When the reaction Si-CH3 + H2 → Si-H + CH4 of one molecule with one Si-CH3 bond in organosilicate glass (SiCOH) with one methyl group to three Si (modelled as Si30C10O55H30) (lowest found in a search over such bonds) is calculated with PBE0-D3(BJ) on r2SCAN+rVV10 geometries (remark: the same calculation in r2SCAN+rVV10 missed its lab check on reaction energies; the glass is a bond-switching model), the energy change on reaction (starting from the free gas and the empty glass, by-product lost to the gas phase, negative if energetically favoured) is -0.17 eV.

We ran HSE06 ΔSCF on r2SCAN+rVV10 geometries on an O atom (in Cl3H2HfO3Sn; bonded to H and Sn; accepting an H bond from O) of the adsorbed product of the step Sn-O-H* + HfCl4 → Sn-O-HfCl3* + HCl (earlier: SnCl4 binds at O-H and loses Cl as HCl, then H2O replaces the grafted group's Cl with OH, releasing HCl (three times)) on α-cristobalite SiO₂(101) with 4.9 Q³ silanols/nm² (coverage 0.61 per nm²) (remark: not checked against measurements; the product may have lower forms) and found that its O 1s CLS relative to O coordinated to 2 H in an isolated H₂O molecule is -1.21 eV.

When the reaction HfCl4 → HfCl3* + Cl* on amorphous HfO₂ surface with an OH density of 6.7 nm⁻² (1.19 nm² cell) is calculated with r2SCAN+rVV10 (remark: one patch of a glass that a learned potential made), the dTS(Hf–O) of the bond formed in the reaction is 2.09 angstrom, the dTS(Cl–Hf) of the bond formed in the reaction is 2.53 angstrom, the Hf–Cl separation at the saddle point for the bond that breaks is 3.06 angstrom and the lower limit on the imaginary-mode wavenumber at the TS is 54 cm-1.

When O_i at the asymmetric 22° GB (10 9̄ 1̄ 7)/(5 1̄1 6 7), hcp Ru (site ranked 11 of 136 from the most stable by a learned potential, 0.84 solute atoms per nm²) is calculated with r2SCAN (remark: not checked against measurements; the solute changed the boundary's structure), the binding energy relative to the solute's most stable bulk Ru site, negative when bound is -2.13 eV.

We ran HSE06 on r2SCAN geometries on LiNbO3 (space group R3c) (LiNbO3-type structure, in shear on (01-12) along [01-1-1], other stresses relaxed) (remark: on a coarse k-mesh that may miss the band edges) and found that its bandgap at the r2SCAN peak stress is 4.55 eV.

We ran PBEsol on r2SCAN+rVV10 geometries on rutile TiO2 with 1 Mg for Ti and 2 Ta for Ti in 16 formula units (lowest arrangement found, stress-free, space group Cm, the ideal rutile cell's axes a ≤ b) (remark: not checked against measurements; the rutile cell can't hold a distortion that may lower it) and found that its average BEC of Mg along a is 2.48 e, its mean Born charge of magnesium in the b direction is 2.48 e, its average dynamical effective charge of magnesium in the c direction is 2.53 e, its average BEC of O along a is -2.99 e, its mean Born charge of oxygen in the b direction is -2.99 e and its average dynamical effective charge of oxygen in the c direction is -3.61 e.

We ran LAK on r2SCAN geometries on an O atom (bonded to 1 In, 2 Ga and 1 Zn at 1.89 to 2.42 Å) in InGaZnO₄ (amorphous, low density, 5.24 g/cm³) (defect-free, quenched sample 2) (remark: such values missed their lab check; a learned potential made the glass) and found that its C_Q (e²qQ/h) of ¹⁷O is -2.54 MHz.

We ran LAK on r2SCAN geometries on an O atom (bonded to 1 In, 2 Ga and 1 Zn at 1.87 to 2.39 Å) in amorphous In-Ga-Zn-O (In:Ga:Zn = 2:2:1) (defect-free, quenched sample 6) (remark: such values missed their lab check; a learned potential made the glass) and found that its C_Q (e²qQ/h) of ¹⁷O is 3.59 MHz.

We ran PBEsol on Hf5 Si3 (space group P6₃/mcm) (r2SCAN structure) and found that its G/A (ballistic) across (0001) is 0.377 ×10¹⁵ S/m², its G/A (ballistic) across (101̄0) is 0.267 ×10¹⁵ S/m², its G/A (ballistic) across (112̄0) is 0.266 ×10¹⁵ S/m² and its G/A (ballistic) across (101̄1) is 0.360 ×10¹⁵ S/m².

We ran r2SCAN on a three-Ga-backed N dangling-bond trap near SiO₂ on polar-face GaN (0.8 Å into the GaN from interface 2, the N face, (000-1), of GaN against SiO2, total charge 0, reaction: N• + H2 → N-H + H) (remark: one path at one site in one model; a higher saddle may be missing; not checked against measurements) and found that its ETS − EIS is 0.62 eV and its activation energy of the reverse reaction is 0.94 eV.

When the surface reaction CH₃C(CH₂)NC(CH₃)NC(CH₂)CH₂* → CH₂C(CH₂)NC(CH₃)NC(CH₂)CH₂* + H* on the Ni-terminated δ-Ni₂Si(100) surface (axes b < a < c) is calculated with rev-vdW-DF2, the dTS(C-H), breaking bond is 1.61 angstrom, the magnitude of the TS imaginary frequency with the slab atoms held fixed is 779 cm-1, the net Bader charge on the adsorbate in the activated complex is -1.19 e and the ZPE(TS) − ZPE(reactant state) is -0.16 eV.

When gaseous RhOF⁺ (cation of: fluorooxorhodium) is calculated with ωB97M-V//ωB97X-D3(BJ), the multiplicity of the most stable spin state is 2.

When MoO2Cl2 adsorbed on a full inhibitor layer of butylphosphonic acid (bound by BuPO3H2 → PC4H10O3* + ½ H2; 5.4 per nm²), less one molecule per cell, on bare Cu(111) surface (1.48 nm² cell) is calculated with r2SCAN+rVV10 (remark: the reference layer relaxed to a lower form), the nearest-neighbor distance from the molecule's Mo to inhibitor H is 2.91 angstrom, the vertical distance of the precursor's Mo above the undisturbed layer's highest heavy atom is 1.2 angstrom and the net molecular charge in the adsorbed state (Bader partitioning) is -0.28 e.

When the krypton–lanthanum neutral-atom pair in isolation (lowest electronic state found, head-on collision, by centre-of-mass energy) is calculated with scalar-relativistic ωB97M-V (remark: not checked against measurements), the minimum interatomic separation R_min in a collision at 1000 eV is 0.695 angstrom and the minimum interatomic separation R_min in a collision at 3000 eV is 0.4907 angstrom.

We ran DD-PBE0 on HSE06 geometries on the Al_Si-V_N complex in sinoite (disilicon dinitride oxide) (charge +1, spin 1/2, about C1 symmetry, nucleus: Si with 1 O at 1.59 Å and 2 N at 1.69 to 1.70 Å, with the most spin) (remark: this charge is never the stable one; not fully relaxed; the isotropic part lacks core polarization) and found that its ²⁹Si isotropic hyperfine coupling constant is -234 MHz and its axial spin-dipolar term b of the ²⁹Si A-tensor (A∥ = a_iso + 2b) is -28.5 MHz.

When the reaction Mo(OH)* → Mo* + OH* on Mo/N-terminated β-Mo2N(001) is calculated with rev-vdW-DF2, the dTS(Mo-O), breaking bond is 2.94 angstrom, the magnitude of the TS imaginary frequency with the slab atoms held fixed is 142 cm-1, the net Bader charge on the adsorbate in the activated complex is -0.57 e and the ZPE(TS) − ZPE(reactant state) is 0.01 eV.